Crystal & Case & Method & Remark & Result \\
\hline
clean copper (111) surface & reaction Ru(EtCp)2 → Ru(EtCp)* + EtCp* (Ru(EtCp)2 = bis(ethylcyclopentadienyl)ruthenium) at a full inhibitor layer of p-toluidine (bound by toluidine → C7H8N* + ½ H2; 4.0 per nm²), 1.48 nm² periodic slab, gas held at 10 Pa & transition-state theory on rev-vdW-DF2//r2SCAN+rVV10 & not checked against measurements; a surface atom is drawn up, over an unknown barrier; from a constrained structure, not a true saddle; the final products' energy is unknown; the inhibitors move aside, over an unknown barrier; with estimated vibrations & base-10 logarithm of the per-site net rate in s⁻¹ at 150 °C, assuming no competing reactions -41.2; base-10 logarithm of the per-site net rate in s⁻¹ at 250 °C, assuming no competing reactions -33.4; base-10 logarithm of the per-site net rate in s⁻¹ at 350 °C, assuming no competing reactions -28.1 \\
amorphous WO3 with 4.1 OH/nm² (model of the native oxide on W) & reaction MoCl5 → MoCl4* + Cl* at a full inhibitor layer of ethanol (bound by EtOH + OH* → C2H5O* + H2O; 3.4 per nm²), 1.46 nm² periodic slab, gas held at 10 Pa & transition-state theory on HSE06-D3(BJ)//r2SCAN+rVV10 & not checked against measurements; one patch of a glass that a learned potential made; the product can fall back, so it assumes a further step that takes 1 s; with estimated vibrations & base-10 logarithm of the per-site net rate in s⁻¹ at 250 °C, assuming no competing reactions -1.3; base-10 logarithm of the per-site net rate in s⁻¹ at 400 °C, assuming no competing reactions -4.0; base-10 logarithm of the per-site net rate in s⁻¹ at 550 °C, assuming no competing reactions -5.7 \\